Computed values

r2SCAN+rVV10 run on fluorine-doped silicate glass (SiOF) with 7 at% F (Si36F8O68 supercell), one N2 molecule (remark: not checked against measurements; the glass is a bond-switching model) finished: median percolation barrier for permeation through 5 glass cells, each measured from the free gas = 0.52 eV, E_perm incl. ZPE (top of easiest path through the glass vs. free gas, median of 5 cells) = 0.56 eV, median of ETS − E_min for diffusion over 5 cells (TS: highest point of the easiest path through the glass, min: lowest-energy site) = 0.78 eV, E_diff incl. ZPE (top of easiest path through the glass vs. lowest site, median of 5 cells) = 0.80 eV
rev-vdW-DF2 on r2SCAN+rVV10 geometries run on amorphous SiOCN with 11% H (modelled as Si40O40N18C10H14), one NO molecule, at one cell's bottleneck, in a ring of 9 Si, 2 C, 4 N and 3 O atoms, centred 1.96 Å from the nearest atom of the undisturbed glass, closest contact N to H 2.33 Å (remark: not checked against measurements; the glass is a bond-switching model; the search can miss sites where the gas takes an electron or reacts) finished: permeation activation energy EP (maximum along the most favorable pathway through the glass, measured from the free gas) = 0.88 eV, percolation barrier for diffusion through the glass, measured from the deepest site = 1.25 eV
r2SCAN on r2SCAN+rVV10 geometries run on phosphosilicate glass with one P to eight Si (modelled as Si32P4O74), one Ar atom, at one cell's bottleneck, in a ring of 11 Si, 1 P and 12 O atoms, centred 2.11 Å from the nearest atom of the undisturbed glass, closest contact Ar to O 2.59 Å (remark: not checked against measurements; the glass is a bond-switching model) finished: permeation activation energy EP (maximum along the most favorable pathway through the glass, measured from the free gas) = 1.23 eV, percolation barrier for diffusion through the glass, measured from the deepest site = 1.32 eV
r2SCAN+rVV10 run on SiO2 in a low-density amorphous state, one Ar atom, closest guest–host pair Ar···O at 2.90 Å, in one cell's bottleneck, bounded by a ring of 8 Si plus 8 O and centred 2.74 Å from the nearest atom of the glass without the guest (remark: not checked against measurements; the glass is a bond-switching model) finished: permeation activation energy EP (maximum along the most favorable pathway through the glass, measured from the free gas) = 0.01 eV, percolation barrier for diffusion through the glass, measured from the deepest site = 0.27 eV, ZPE-corrected minus uncorrected permeation barrier = 0.01 eV
rev-vdW-DF2 on r2SCAN+rVV10 geometries run on carbon-doped oxide (SiCOH) with one CH3 per Si (amorphous Si22C22O33H66 model), one He atom, in one cell's bottleneck window, ringed by 14 silicon and 14 oxygen atoms, centered 1.59 Å from the nearest atom of the unperturbed matrix, closest approach 2.17 Å between helium and hydrogen (remark: not checked against measurements; the glass is a bond-switching model) finished: permeation activation energy EP (maximum along the most favorable pathway through the glass, measured from the free gas) = 0.27 eV, percolation barrier for diffusion through the glass, measured from the deepest site = 0.30 eV
r2SCAN+rVV10 run on methylated silica glass (SiCOH) with three Si atoms for every two methyl groups (simulation cell Si27C18O45H54), one triplet O2 molecule, at the limiting aperture of a single model cell, centered 1.84 Å from the closest atom of the undeformed glass, with a nearest contact of 2.23 Å from diffusant O to network H (remark: not checked against measurements; the glass is a bond-switching model; the search can miss sites where the gas takes an electron or reacts) finished: permeation activation energy EP (maximum along the most favorable pathway through the glass, measured from the free gas) = 0.32 eV, percolation barrier for diffusion through the glass, measured from the deepest site = 0.54 eV, ZPE-corrected minus uncorrected permeation barrier = 0.04 eV
rev-vdW-DF2 on r2SCAN+rVV10 geometries run on BPSG (Si28B6P4O75 model, Si:B:P = 14:3:2), one He atom, at one cell's bottleneck, in a ring of 5 Si, 1 B, 1 P and 7 O atoms, centred 2.23 Å from the nearest atom of the undisturbed glass, closest contact He to B 2.41 Å (remark: not checked against measurements; the glass is a bond-switching model) finished: permeation activation energy EP (maximum along the most favorable pathway through the glass, measured from the free gas) = 0.17 eV, percolation barrier for diffusion through the glass, measured from the deepest site = 0.23 eV
r2SCAN+rVV10 run on hydrogenated silicon nitride glass (SiN:H, H atomic fraction 20%) represented by Si44N62H26, one H2O molecule, closest guest–host pair H···N at 1.49 Å, in one cell's bottleneck, bounded by a ring of 9 Si plus 9 N and centred 1.4 Å from the nearest atom of the glass without the guest (remark: not checked against measurements; the glass is a bond-switching model; for the intact gas, which may also react with the glass) finished: permeation activation energy EP (maximum along the most favorable pathway through the glass, measured from the free gas) = 0.93 eV, percolation barrier for diffusion through the glass, measured from the deepest site = 1.75 eV, ZPE-corrected minus uncorrected permeation barrier = 0.11 eV
rev-vdW-DF2 on r2SCAN+rVV10 geometries run on amorphous-phase Si4O5N2, one CH4 molecule, in the ring of 8 Si, 3 N and 5 O forming one cell's limiting constriction, whose centre lies 1.9 Å from the nearest atom of the undistorted network, shortest contact 2.10 Å for H···O (remark: not checked against measurements; a learned potential made the glass) finished: permeation activation energy EP (maximum along the most favorable pathway through the glass, measured from the free gas) = 1.69 eV, percolation barrier for diffusion through the glass, measured from the deepest site = 1.68 eV
PBE0-D3(BJ) on r2SCAN+rVV10 geometries run on amorphous-phase HfO2, one Kr atom, closest guest–host pair Kr···O at 2.44 Å, in one cell's bottleneck, bounded by a ring of 6 Hf plus 6 O and centred 0.78 Å from the nearest atom of the glass without the guest (remark: not checked against measurements; a learned potential made the glass; bonds of the glass change; a lower path may be missing) finished: permeation activation energy EP (maximum along the most favorable pathway through the glass, measured from the free gas) = 6.23 eV, percolation barrier for diffusion through the glass, measured from the deepest site = 3.91 eV
PBE0-D3(BJ) on r2SCAN+rVV10 geometries run on non-crystalline silicon oxycarbide containing 9 atom % C but no H (simulation cell Si42C10O64), one CO2 molecule, closest guest–host pair C···O at 2.52 Å, in one cell's bottleneck, bounded by a ring of 9 Si plus 9 O and centred 2.43 Å from the nearest atom of the glass without the guest (remark: not checked against measurements; the glass is a bond-switching model; for the intact gas, which may also react with the glass) finished: permeation activation energy EP (maximum along the most favorable pathway through the glass, measured from the free gas) = 0.21 eV, percolation barrier for diffusion through the glass, measured from the deepest site = 0.66 eV
PBE0-D3(BJ) on r2SCAN+rVV10 geometries run on carbon-doped oxide (SiCOH) with one CH3 for every three Si (amorphous Si30C10O55H30 model), one Cl2 molecule (remark: not checked against measurements; the glass is a bond-switching model; in some cells a lower path may be missing, or the top is approximate, as no saddle converged) finished: median percolation barrier for permeation through 5 glass cells, each measured from the free gas = 0.49 eV, median of ETS − E_min for diffusion over 5 cells (TS: highest point of the easiest path through the glass, min: lowest-energy site) = 1.03 eV